Calculated properties

galena (PbS) [Fm-3m, No. 225], neutral lead vacancy (V_Pb), supercell size: 32 atoms | rSCAN | calculated largest gap near EF: 0.652 eV | calculated HOMO-LUMO energy gap ΔEHL: 0.000 eV [observed: undoped PbS (cubic, Fm-3m): band gap = 0.41 eV (298 K)]
TaN, thin (11-20)-oriented layer, slab thickness of about 10 Å | HSE06 | calculated electronic band gap: 0.00 eV
K2PtF6 [P-3m1, No. 164], oxygen incorporated on the fluorine sublattice (O_F), x_O = 16.7% | PBE | calculated largest gap near EF: 0.960 eV | calculated HOMO-LUMO energy gap ΔEHL: 0.299 eV
ZrScN2 [P4/mmm, No. 123] | PW91 | N(E) within ~0.4 eV of EF: 0.221 states/eV per atom
Cu, thin (111)-oriented layer, slab thickness of about 10 Å | r2SCAN | work function: 4.84 eV
AgCl, thin (001)-oriented layer, thickness ~11 Å, Na replacing the outermost Ag atoms | revPBE | EA: 3.21 eV
3R-MoSe2 [R3m, No. 160], two-dimensional crystal, 2-layer slab | r2SCAN (remark: doubtful) | EA: 3.95 eV
Zr3Si3N8 [R-3m, No. 166] | PBEsol | ΔHf: -1.14 eV atom⁻¹
Sn2CSi [P3m1, No. 156] | PBE | lattice constant a: 3.913 Å | length of lattice vector c: 6.601 Å
PbSnSTe [R3m, No. 160], neutral tellurium vacancy (V_Te), supercell size: 28 atoms | PBE (remark: doubtful) | total spin magnetic moment of the cell: 0.242 μB | largest atomic spin magnetic moment: 0.010 μB
ordered Si2.5Ge0.5C2 [Cm, No. 8] | PBEsol | lattice constant a: 10.76 Å | lattice constant b: 3.155 Å | length of lattice vector c: 8.003 Å
TiVSi4 [P2/c, No. 13] | r2SCAN | N(E) within ~0.4 eV of EF: 0.361 states/eV per atom
(11-20) InAlO3 surface [R3c, No. 161], t_film = 10.4 Å | HSE06 | EA: 4.38 eV
wurtzite ZnSe [P63mc], N substituting for Se, 1 in 18 | SevenNet-l3i5 (machine-learned potential) | ΔE_sub: 2.69 eV
CsRbAl2As2O7 [Imm2, No. 44] | r2SCAN | ρ_calc: 3.726 g/cm³ | mean distance to the closest neighbouring atom: 1.959 Å | lattice constant a: 5.504 Å | lattice constant b: 9.800 Å | length of lattice vector c: 8.826 Å | average distance from Cs to its 5 nearest neighbors: 3.195 Å
ordered In0.5Ga0.5Se0.5Te0.5 [P3m1, No. 156], two-dimensional crystal, 2-layer slab | PBE+D3(BJ) (remark: doubtful) | EA: 4.28 eV
In2O3 [Pbcn], (010) surface, 11.1 Å film | PBEsol | EA: 6.14 eV [observed: In2O3 (Ia-3): electron affinity = 4.3 eV]
(010) Ta2O5 surface [Cmmm, No. 65], t_film = 6.5 Å | LAK | EA: 3.28 eV [observed: Ta2O5 (phase not stated): electron affinity = 3.3 eV]
TiSn2S3Se3 [P3m1], neutral Sn vacancy (site 1 of 2), 36-atom cell, from the pure elements | PBE+D3(BJ) | formation enthalpy: 2.95 eV
Pd6SiGe2 [P3, No. 143] | PBE | ρ_calc: 9.858 g/cm³ | mean distance to the closest neighbouring atom: 2.503 Å | lattice constant a: 6.684 Å | length of lattice vector c: 3.535 Å | average distance from Si to its 9 nearest neighbors: 2.549 Å | average distance from Ge to its 9 nearest neighbors: 2.639 Å
TaWSe2Te2 [P3m1, No. 156] | revPBE (remark: doubtful: the average over energy may be far from the value at the Fermi level itself, and can even change the other way) | N(E) within ~0.4 eV of EF: 0.419 states/eV per atom
BAlAsSb [R3m] | HSE03 | calculated min. direct gap: 1.632 eV
TiReGe [P31m] | rSCAN | N(E) within ~0.4 eV of EF: 0.265 states/eV per atom
Li3AgPCl [R3m], (11-20) surface, 14.2 Å film | HSE06@PBE | valence band maximum below the vacuum level: 4.92 eV